First-principles data

crystal  space group  system  method  remark  result
VReP2  P-3m1  -  GGA-PBEsol  -  density of states within about 0.4 eV of the Fermi level 0.504 states/eV per atom; highest zone-centre vibration of the computed cell 458.3 cm⁻¹
TaW3Mo2  Cmm2  -  HISS  -  volume 16 Å³ per atom
PbFe$_2$Ti  Fm-3m, No. 225  -  BEEF-vdW  -  bulk modulus 164 GPa
MgCd$_2$S$_3$  Imm2, No. 44  -  GGA-PBEsol  -  volume 24 Å³ per atom
Ta$_4$GeSiN$_2$  P-6m2, No. 187  -  GGA-PBEsol  -  resistivity at 300 K 34 μΩ cm
Zn$_3$MgGe$_2$O$_8$  R-3m, No. 166  -  SevenNet-l3i5 (machine-learned potential)  -  shear modulus (Hill average) 67.57 GPa; Young's modulus (Hill average) 178.2 GPa; highest zone-centre vibration of the computed cell 693.5 cm⁻¹; energy of mixing from Mg2GeO4 and Zn2GeO4 in the Fd-3m structure -1.081 meV/atom; Poisson's ratio (Hill average) 0.319; longitudinal speed of sound in a polycrystal 6.817 km/s
Al$_2$Mo$_3$V$_3$C$_4$  P3m1, No. 156  -  LDA  doubtful: it includes the strain energy of another functional's geometry  formation energy -0.3 eV per atom
InBiTe$_2$  R-3m, No. 166  -  r²SCAN  -  shear modulus (Hill average) 22.79 GPa; Young's modulus (Hill average) 55.53 GPa; elastic constant C11 68.17 GPa; elastic constant C12 15.61 GPa; elastic constant C13 22.57 GPa; elastic constant C33 42.27 GPa
InLaN  P4/nmm, No. 129  -  GGA-PBEsol  -  volume 25 Å³ per atom
WRh4  I4/m  -  AM05  -  formation energy -0.2 eV per atom
Zn2SSe  P-4m2  at 3 GPa  GGA-PBEsol  doubtful: the pseudopotential, basis or grid may have caused an error  lowest optical phonon at the zone centre (negative if imaginary) 51.34 cm⁻¹
AgRhMo$_2$  Pmmm, No. 47  -  r²SCAN  -  lowest optical phonon at the zone centre (negative if imaginary) 101.1 cm⁻¹